Computed values

NdFeNi4 (P-6m2) (at 8 GPa) was studied in DFT-PBEsol, where its maximum local spin moment equals 2.772 Bohr magnetons.